First-principles data

When the reaction O-Ni(C5H5)* + H2S → O-Ni(SH)* + CpH (co-reactant's ligand exchange; following O-H* + NiCp2 → O-Ni(C5H5)* + CpH; the grafted Ni is bonded to one O of the surface) on hydroxylated α-cristobalite SiO2(101) with 4.9 single silanols per nm² (1.63 nm² supercell) is calculated with transition-state theory on ωB97M-V//r²SCAN+rVV10 (remark: r2SCAN+rVV10 missed its lab check on barriers; a spin crossing wasn't calculated), the log10 of the rate constant in s⁻¹ from the adsorbed state at 300 °C is -0.1 and the log10 of the rate constant in s⁻¹ from the adsorbed state at 400 °C is 1.8.
When gaseous SF4Br (name: bromotetrafluorosulfur) is calculated with binary-encounter-Bethe (BEB) theory on G0W0 levels//ωB97X-D3(BJ) (remark: not checked against measurements; a species has a lower, rearranged form), the total electron ionization cross section at 12 eV is 0.0218 Å², the total electron ionization cross section at 15 eV is 0.675 Å², the total electron ionization cross section at 20 eV is 2.45 Å², the total electron ionization cross section at 30 eV is 5.90 Å², the total electron ionization cross section at 50 eV is 9.42 Å² and the total electron ionization cross section at 70 eV is 10.7 Å².